{"formula": "5-layer stack of MoS2 in AbA CaC BcB AbA BaB stacking", "case": "sites lettered from the bottom, anions in capitals", "xc": "r2SCAN+rVV10", "lattice constant (fixed at the lone layer's) [Å]": 3.171}
{"formula": "gas-phase dissociative electron attachment e⁻ + B(OiPr) → B⁻ + OiPr", "xc": "CCSD(T)//ωB97X-D3(BJ)", "remark": "not checked against measurements", "thermochemical threshold energy at 0 K [eV]": 6.04}
{"formula": "aqueous [Cu(NH3)3(OH)(H2O)]⁺", "case": "square pyramidal, doublet", "xc": "B3LYP-D4/C-PCM with 12 explicit outer waters", "mean bond length from Cu to ammonia [Å]": 2.046, "mean bond length from Cu to hydroxide [Å]": 1.985, "mean bond length from Cu to water [Å]": 2.400, "number of hydrogen bonds donated to the outer waters": 8, "number of hydrogen bonds accepted from the outer waters": 3}
{"formula": "orthorhombic Pca2_1 Hf0.5Zr0.5O2 with La and Ga on 3.12% and 3.12% of the cation sites and compensating V_O on 1.56% of the O sites", "case": "stress-free, one quasi-random Hf15Zr15LaGaO63 cell, uniform polarization reversal with the polar and spacer layers swapping roles", "xc": "r2SCAN+rVV10", "remark": "the band's highest image may be no saddle; another path to the same state is lower", "volume per cation site (at the transition state) [Å³]": 36.09, "calculated band gap (at the transition state) [eV]": 3.94}
{"formula": "clean monoclinic ZrO2(-111) slab", "case": "Cl atom (in AlCl2; bonded to Al) of reacted AlCl3 (split into AlCl2 (on O and Zr) and Cl (on Zr)), coverage 0.75 per nm²", "xc": "r2SCAN ΔSCF on r2SCAN+rVV10 geometries", "remark": "not checked against measurements; other products may be lower", "core-level Cl 2p3/2 binding-energy shift (relative to Cl bonded to Al in gaseous AlCl3) [eV]": -2.64, "initial-state part of the Cl 2p3/2 shift (relative to Cl bonded to Al in gaseous AlCl3) [eV]": -1.56, "final-state (screening) part of the Cl 2p3/2 shift (relative to Cl bonded to Al in gaseous AlCl3) [eV]": -1.08}
{"formula": "reaction CH3F(g) + e⁻ → CH3⁺(g) + F(g) + 2e⁻", "xc": "CCSD(T)//ωB97X-D3(BJ)", "thermochemical threshold energy at 0 K [eV]": 14.48}
{"formula": "the gas-phase dissociative ionization e⁻ + CF2Br → CFBr + F⁺ + 2 e⁻", "xc": "CCSD(T)//ωB97X-D3(BJ)", "remark": "not checked against measurements", "thermochemical threshold energy at 0 K [eV]": 21.26}
{"formula": "W native oxide, modeled as a-WO3 with 4.1 OH/nm²", "case": "tetrakis(dimethylamido)hafnium adsorbed on a full inhibitor layer of (dimethylamino)trimethylsilane (bound by SiMe3(NMe2) + H* → SiC3H9* + C2H7N; 2.7 per nm²), less one molecule per cell,, 1.46 nm² cell", "xc": "optB88-vdW//r2SCAN+rVV10", "remark": "not checked against measurements; one patch of a glass that a learned potential made", "molecular adsorption energy (negative if bound) [eV]": -1.04}
{"formula": "a Si dangling bond (backed by two Si and one O) with added SH near the interface of HfO2 on Si(001)", "case": "0.5 Å into the Si from interface 1, the upper (001) face of Si against HfO2", "xc": "r²SCAN", "remark": "one site in one model; the site was built around H, so may be tight; a lower structure may be missing; the passivant also bonds to other atoms; not checked against measurements", "binding energy (positive if bound) relative to a free SH radical (charge 0 before and after) [eV]": 3.05, "binding energy (positive if bound) relative to a free SH radical (Fermi level at the VBM of Si) [eV]": 3.05, "binding energy (positive if bound) relative to a free SH radical (Fermi level at mid-gap of Si) [eV]": 3.05, "binding energy (positive if bound) relative to a free SH radical (Fermi level at the CBM of Si) [eV]": 3.05}
{"formula": "W(OH)/W(110) adsorption system", "xc": "optB88-vdW//rev-vdW-DF2", "remark": "the same calculation in rev-vdW-DF2 missed its lab check", "formation energy (against W(s), H2O(g) and H2(g)) [eV]": -0.27}
{"formula": "Al(CH3CH(CH2)CH3)3 adsorbed on Al-terminated γ-TiAl(110)", "xc": "rev-vdW-DF2", "remark": "some starts fell apart, so it may be short-lived", "shortest bond from adsorbate Al to surface Al [Å]": 2.72, "shortest bond from adsorbate Al to surface Ti [Å]": 3.03, "shortest bond from adsorbate C to surface Al [Å]": 2.36, "longest Al-C bond length within the adsorbate [Å]": 2.15, "longest C-C bond length within the adsorbate [Å]": 1.55}
{"formula": "gas-phase reaction CH2C(OH)CHCO → CH2C(O)CHCO + H", "xc": "PBE0-D3(BJ)", "remark": "not checked against measurements", "reaction enthalpy at 298 K [kJ/mol]": 326.3, "reaction entropy at 298 K and 1 bar [J/(mol K)]": 119}
{"formula": "pristine Ru(0001)", "case": "reaction [C2H3O2]* + Ru(C6H6)(chd) → [C2H3O2]Ru(C6H6)* + chd (Ru(C6H6)(chd) = (benzene)(1,3-cyclohexadiene)ruthenium) at a full inhibitor layer of acetic acid (bound by AcOH → C2H3O2* + ½ H2; 7.6 per nm²), 1.57 nm² cell", "xc": "optB88-vdW//r2SCAN+rVV10", "remark": "not checked against measurements; from a constrained structure, not a true saddle; the true top may be higher", "transition-state energy (relative to the separated reactants) [eV]": 2.42, "activation barrier (from the adsorbed state) [eV]": 2.95}
{"formula": "diamond cubic Si", "sg": "Fd-3m", "case": "Sb on Si's site next to interstitial Si, charge 0, spin 1/2, about Cs symmetry, nucleus: Si with 4 Si at 2.29 to 2.44 Å, part of the defect, 3.05 Å from the atom with the most spin", "xc": "HSE06", "remark": "the isotropic part lacks core polarization", "isotropic ²⁹Si hyperfine coupling a [MHz]": -7.75, "axial ²⁹Si hyperfine coupling b (A∥ = a + 2b) [MHz]": -7.99}
{"formula": "single Mo adatom on α-cristobalite SiO2(101) with 4.9 Si-H per nm²", "case": "unreacted with the surface", "xc": "PBEsol", "remark": "the same calculation in r2SCAN+rVV10 missed its lab check; rests on an intact structure that is metastable against reacting with the surface", "binding energy against the free atom (positive if bound) [eV]": 0.12}
{"formula": "dissociation of adsorbed CH2C(C)O into adsorbed CHC(C)O and H on Mo(111)", "xc": "RPBE//rev-vdW-DF2", "remark": "not checked against measurements", "reaction energy (each species adsorbed separately) [eV]": 0.03}
{"formula": "one Fe atom on free-standing monolayer h-BN with a four-atom hole (one N and its three neighbours) whose 6 rim atoms each carry one H", "case": "where it lands, in a periodic sheet of 74 atoms", "xc": "r2SCAN+rVV10", "highest filled level relative to the vacuum (on the atom's side) [eV]": -3.81, "lowest empty level relative to the vacuum (on the atom's side) [eV]": -2.43}
{"formula": "MoSi2", "sg": "I4/mmm", "case": "C11b structure, in compression along [001], other stresses relaxed", "xc": "r²SCAN", "remark": "past the first instability in r2SCAN", "stiffness of the softest long-wavelength acoustic wave (at 18% compressive strain) [GPa]": 27.6, "stiffness of the softest long-wavelength acoustic wave (at 20% compressive strain) [GPa]": -53.1, "stiffness of the softest long-wavelength acoustic wave (at 30% compressive strain) [GPa]": -298.6}
{"formula": "H2O2 on an initially clean (10-10) surface of AlN", "case": "coverage 1.08 per nm², intact", "xc": "r2SCAN+rVV10", "remark": "at best metastable, as a reacted form is lower in r2SCAN+rVV10", "net Bader charge on the adsorbate [e]": -0.16, "vacuum level shift on adsorption [eV]": -0.14}
{"formula": "Si-terminated TaSi2(10-12) with one Ta atom 0.8 Å below the surface replaced by Ge", "case": "Ge relaxes off the site", "xc": "r2SCAN+rVV10 on rescaled rev-vdW-DF2 geometries", "remark": "the same calculation in rev-vdW-DF2 missed its lab check on pure metals; a host atom moved far off its site", "substitution energy (Ge taken from solid Ge, Ta returned to solid Ta) [eV]": 2.35, "segregation energy (from the like site 4.2 Å deep, negative if this site is favored) [eV]": -2.45}
{"formula": "orthorhombic ScNiAl2", "sg": "Cmcm, no. 63", "xc": "r²SCAN", "remark": "not checked against measurements", "share of the projected density of states at the Fermi level (Sc s orbitals) [%]": 3, "share of the projected density of states at the Fermi level (Sc p orbitals) [%]": 1, "share of the projected density of states at the Fermi level (Sc d orbitals) [%]": 42, "share of the projected density of states at the Fermi level (Al s orbitals) [%]": 3, "share of the projected density of states at the Fermi level (Al p orbitals) [%]": 32, "share of the projected density of states at the Fermi level (Al d orbitals) [%]": 1}
{"formula": "dissociation of SiCl2(NH2)2 into SiCl(NH2)2 and Cl in the gas phase", "xc": "CCSD(T)//ωB97X-D3(BJ)", "remark": "not checked against measurements", "bond dissociation energy at 0 K [eV]": 4.95}
{"formula": "Ca and Ge co-doped wurtzite AlN (16.7% and 16.7% of cation sites, respectively)", "case": "stress-free, one quasi-random Al32Ca8Ge8N48 cell", "xc": "PBEsol", "remark": "not checked against measurements", "lattice constant a [Å]": 3.220, "lattice constant c [Å]": 5.142}
{"formula": "a single Mo adatom on Cu(111) with Bi in a quarter of its top layer", "xc": "r2SCAN+rVV10", "remark": "the adatom is metastable, as it's lower once it enters or rearranges the surface; functionals disagree on its spin; the added element's arrangement is assumed", "distance to the nearest Cu atom (at its lowest site) [Å]": 2.61, "height above the clean surface's outermost atom (at its lowest site) [Å]": 1.09, "Bader charge (at its lowest site) [e]": 0.42, "magnitude of its Hirshfeld spin moment (at its lowest site) [μB]": 3.33}
{"formula": "amorphous SiO2 with one OH group to six Si (modelled as Si36O75H6)", "case": "reaction Si-OH + HF → Si-F + H2O of one molecule with one Si-OH bond, at one 1.62 Å bond picked for a low transition state, with the attacked Si bonded to 4 O, and the leaving O to 1 H and 1 Si at an angle of 122° to the bond", "xc": "PBE0-D3(BJ) on r2SCAN+rVV10 geometries", "remark": "the glass is a bond-switching model; the highest of 2 saddles", "calculated gap of the cell at Γ (at the transition state) [eV]": 8.24}
{"formula": "the gas-phase dissociative electron attachment e⁻ + HfCpBr → HfCp⁻ + Br", "xc": "PBE0-D3(BJ)//ωB97X-D3(BJ)", "remark": "not checked against measurements; a ground state's spin is unsure", "thermochemical threshold energy at 0 K [eV]": 4.33}
{"formula": "scission of the Si-N bond of Si(NH2)3-NHSiH3 (a Si3N4 model cluster) by OH⁻ in aqueous solution", "case": "3 further explicit waters, etchant at 1 mol/L, associative path", "xc": "ωB97M-V/C-PCM//B3LYP-D4", "remark": "this method missed its lab check", "Gibbs energy of the reactant complex relative to the separated reactants (25 °C) [kJ/mol]": 33.6, "Gibbs energy of the first transition state relative to the separated reactants (Si-O forms, 25 °C) [kJ/mol]": 64.6, "Gibbs energy of the first intermediate relative to the separated reactants (adduct, 25 °C) [kJ/mol]": 45.7, "Gibbs energy of the second transition state relative to the separated reactants (H transfer, 25 °C) [kJ/mol]": 75.4, "Gibbs energy of the second intermediate relative to the separated reactants (adduct, 25 °C) [kJ/mol]": 77.7, "Gibbs energy of the product complex relative to the separated reactants (25 °C) [kJ/mol]": -4.6}
{"formula": "In–O bond cleavage in the indium silicate cluster model [In(OH)3–OSi(OH)3]⁻ by aqueous H3PO4", "case": "3 further explicit waters, etchant at 1 mol/L, a path on which the metal first binds the new group", "xc": "LC-ωPBE-D3(BJ)/SMD//B3LYP-D4", "remark": "this method missed its lab check; the metal has fewer neighbors than in many solids, so may react far more easily than its film; the metal may hold too few waters; ωB97M-V's barriers on metals are below measured ones; forms with a further bridge, which can be much lower, were left out", "Gibbs energy barrier at 25 °C (largest rise from the reactants or any minimum reached first, even off the path) [kJ/mol]": 36.2, "log10 of the Eyring rate per bond in s⁻¹ (25 °C, 1 mol/L of etchant)": 6.5}
{"formula": "amorphous oxide of In and Zn in the atomic ratio 2:1", "case": "H atom (neighbours Zn at 1.85 Å (which has 4 O), Zn at 1.89 Å (5 O); nearest O at 2.27 and 2.36 Å) with the most spin in its sphere at interstitial H (charge 0; as H on metal; nearest metals Zn at 1.8 Å, Zn at 1.9 Å, Zn at 2.4 Å, In at 2.6 Å and In at 2.9 Å)", "xc": "r²SCAN", "remark": "a learned potential made the glass; the structure isn't a minimum in HSE06; this form is never the stable one in HSE06", "isotropic ¹H hyperfine coupling [MHz]": 823, "principal ¹H hyperfine value (smallest in size) [MHz]": 822, "principal ¹H hyperfine value (middle in size) [MHz]": 824, "principal ¹H hyperfine value (largest in size) [MHz]": 824}
{"formula": "gas-phase dissociative electron attachment e⁻ + La(OMe) → La + OCH3⁻", "xc": "r2SCAN-D4//ωB97X-D3(BJ)", "remark": "not checked against measurements; an atom's spin-orbit lowering may be too small", "thermochemical threshold energy at 0 K [eV]": 3.27}
{"formula": "β-Si3N4(10-10) slab capped with 4.5 NH2/nm² and 4.5 NH/nm²", "case": "etch step (*N)3Si(NH2) + HF(g) → (*N)3SiF + NH3(g) (HF replacing NH2, with a neighbouring group of the surface as the proton's relay), 1.32 nm² cell", "xc": "r2SCAN+rVV10", "highest occupied level of the slab (before the step, relative to vacuum) [eV]": -4.84, "lowest unoccupied level of the slab (before the step, relative to vacuum) [eV]": -0.72, "highest occupied level of the slab (after the step, with any gaseous product gone, relative to vacuum) [eV]": -5.03, "lowest unoccupied level of the slab (after the step, with any gaseous product gone, relative to vacuum) [eV]": -0.74}
{"formula": "aqueous conversion of [Si(C3H2O4)(OH)4]²⁻ (trigonal bipyramidal, singlet, ligand bound by 1 carboxyl O) to [SiO(C3H2O4)(OH)2]²⁻ (tetrahedral, singlet, ligand bound by 1 carboxyl O)", "case": "balanced by liquid water; ligand, in any protonation state: malonate", "xc": "r2SCAN-D4/SMD//B3LYP-D4 with no outer waters", "remark": "not checked against measurements", "standard Gibbs energy change at 25 °C [kJ/mol]": 28.0}